Computed values

1. reaction Rh(EtCp)* + O* → Rh(cyclo[C(CHCH3)CHCHCHCH])* + OH* on Rh(100): RPBE//rev-vdW-DF2 (remark: the barrier may be too low, as DFT didn't follow the whole path) activation energy E_a (reference: reactants adsorbed separately) 0.96 eV